Computed values

Compound & Space group & Theory & Remark & Magnetization M [Bohr magnetons per atom] \\
\hline
CuZn23O24 & #12 & r2SCANh & the magnetic order is undecided & 0.02 \\